DFT results

amorphous In-Ga-Zn oxide (In:Ga:Zn = 2:1:3), Zn atom (bonded to 4 O; to 5 O without the defect; 3.29 Å from the defect) at an O vacancy (charge +2; the missing O was bonded to 1 In and 3 Zn; nearest metals Zn at 1.9 Å, Zn at 2.1 Å, In at 2.5 Å, Zn at 2.6 Å and Zn at 3.1 Å) by r²SCAN (remark: such values missed their lab check; a learned potential made the glass) → ⁶⁷Zn quadrupole coupling C_Q (eQV_zz/h) -25.0 MHz, EFG tensor asymmetry 0.43
non-crystalline In-Zn oxide of metal composition In:Zn = 1:1, Zn atom (bonded to 4 O; 3.05 Å from the defect) at an O vacancy holding one H (charge +1; as H on metal; the missing O was bonded to 2 In and 2 Zn; nearest metals Zn at 1.9 Å, In at 2.1 Å, In at 2.2 Å, Zn at 2.3 Å and Zn at 3.0 Å) by r²SCAN (remark: such values missed their lab check; a learned potential made the glass) → ⁶⁷Zn quadrupole coupling C_Q (eQV_zz/h) 27.8 MHz, EFG tensor asymmetry 0.63
amorphous Ga-Zn oxide (Ga:Zn = 1:5), Zn atom (bonded to 4 O at 1.90 to 2.34 Å), defect-free, quenched sample 4 by LAK on r2SCAN geometries (remark: such values missed their lab check; a learned potential made the glass) → ⁶⁷Zn quadrupole coupling C_Q (eQV_zz/h) 23.2 MHz
non-crystalline In-Zn oxide of metal composition In:Zn = 1:2, Zn atom (bonded to 4 O; 2.24 Å from the defect) at an O vacancy (charge +2; the missing O was bonded to 1 In and 3 Zn; nearest metals Zn at 1.6 Å, Zn at 2.2 Å, Zn at 2.2 Å, In at 3.2 Å and In at 3.3 Å) by LAK on r2SCAN geometries (remark: such values missed their lab check; a learned potential made the glass; includes a lasting rearrangement of the glass) → ⁶⁷Zn quadrupole coupling C_Q (eQV_zz/h) 27.6 MHz
non-crystalline Ga-Zn oxide of metal composition Ga:Zn = 1:2, Zn atom (bonded to 4 O; to 3 O without the defect; 2.45 Å from the defect) at interstitial H (charge -1; as a hydroxyl; nearest metals Zn at 2.4 Å, Zn at 2.5 Å, Zn at 2.6 Å, Zn at 2.6 Å and Ga at 3.2 Å) by HSE06 on r2SCAN geometries (remark: such values missed their lab check; a learned potential made the glass; metals trap two of the electrons, and in HSE06 such forms are almost never as stable as charge +1; includes a lasting rearrangement of the glass; the sign means little, as η is near 1) → ⁶⁷Zn quadrupole coupling C_Q (eQV_zz/h) 24.7 MHz
amorphous 5:1:3 indium-gallium-zinc oxide, Zn atom (bonded to 4 O; to 5 O without the defect; 2.25 Å from the defect) at an O vacancy holding two H (charge +2; as one H on metal and a hydroxyl; the missing O was bonded to 2 In and 2 Zn; nearest metals In at 1.9 Å, Zn at 2.1 Å, Zn at 2.2 Å, In at 2.6 Å and Zn at 3.7 Å) by HSE06 on r2SCAN geometries (remark: such values missed their lab check; a learned potential made the glass) → ⁶⁷Zn quadrupole coupling C_Q (eQV_zz/h) 12.4 MHz
amorphous 5:1:6 indium-gallium-zinc oxide, Zn atom (bonded to 4 O; 3.78 Å from the defect) at an O vacancy (charge +2; the missing O was bonded to 4 Zn; nearest metals Zn at 2.0 Å, Zn at 2.1 Å, Zn at 2.1 Å, Zn at 2.3 Å and Ga at 3.3 Å) by r²SCAN (remark: such values missed their lab check; a learned potential made the glass) → ⁶⁷Zn quadrupole coupling C_Q (eQV_zz/h) 20.3 MHz, EFG tensor asymmetry 0.37
amorphous Ga-Zn oxide (Ga:Zn = 2:1), Zn atom (bonded to 4 O at 1.92 to 2.09 Å), defect-free, quenched sample 3 by r2SCAN with semicore states (remark: such values missed their lab check; a learned potential made the glass) → ⁶⁷Zn quadrupole coupling C_Q (eQV_zz/h) -15.6 MHz